DFT results

OH-terminated monoclinic HfO2(-111) (2.3 terminal and 2.3 bridging OH nm⁻²), HfCl4 adsorbed on a full inhibitor layer of butanethiol (bound by BuSH + OH* → C4H9S* + H2O; 3.8 per nm²), less one molecule per cell,, 1.31 nm² cell, gas at 10 Pa by transition-state theory on rev-vdW-DF2//r2SCAN+rVV10 (remark: not checked against measurements; with estimated vibrations) -> log10 θeq of the intact molecule at 250 °C, neglecting reactions -0.1
clean TiN(100) surface, MoO2Cl2 adsorbed on a full inhibitor layer of isopropanol (bound by iPrOH → C3H7O* + ½ H2; 5.0 per nm²), 1.78 nm² cell by r2SCAN+rVV10 (remark: its electronic state is in doubt; the adsorbed precursor is ionized, so this holds only at about one per cell) -> closest approach of the molecule's Mo to any inhibitor H atom 3.08 Å, h(Mo) of the precursor above the uppermost heavy atom of the unperturbed layer 2.3 Å, net Bader charge of the adsorbed molecule -0.57 e
bare W(110), reaction C5H14NSi* → CH2* + C4H12NSi* at a full inhibitor layer of (dimethylamino)trimethylsilane (bound by SiMe3(NMe2) → SiC5H14N* + ½ H2; 2.0 per nm²), 1.48 nm² cell by transition-state theory on optB88-vdW//r2SCAN+rVV10 (remark: r2SCAN+rVV10 missed its lab check on layers' densities and losses; with estimated vibrations) -> Arrhenius activation energy for the forward reaction (250 °C) 0.23 eV, common logarithm of the forward-reaction rate coefficient in s⁻¹ at 250 °C 10.2, log10 of forward reaction events per site per second at 250 °C, disregarding the reverse reaction 10.2
α-cristobalite SiO2(101) surface with 4.9 Si-H groups per nm², reaction Ru(PhEt)(Et-chd) → Ru(PhEt)* + Et-chd (with further changes of bonds; Ru(PhEt)(Et-chd) = (1-ethyl-1,4-cyclohexadiene)(ethylbenzene)ruthenium), 1.63 nm² cell by optB88-vdW//r2SCAN+rVV10 (remark: not checked against measurements; other bonds change too) -> net reaction energy with reactants and products at infinite separation 0.95 eV